Computed values

1. Pt [Fm-3m], B step (close-packed, with a triangular microfacet) on the (111) surface, unreconstructed, one layer high, from the vicinal (221) surface with terraces 8.0 Å wide: r2SCAN+rVV10 on rescaled PBEsol geometries (remark: this method missed its lab check) energy to form one repeat length of step edge 332 meV, step formation energy β per unit length 119.3 meV/Å